Simulation summary

- Zr$_{3}$Bi$_{4}$O$_{12}$ (I4/mmm): MACE-MPA-0+D3(BJ) (machine-learned potential) (remark: without LO-TO splitting) highest optical phonon frequency at Γ 696 cm^-1
- C$_{2}$H$_{8}$CdI$_{2}$N$_{4}$Se$_{2}$ (P2$_{1}$/c): rVV10 (remark: without LO-TO splitting) highest optical phonon frequency at Γ 3461 cm^-1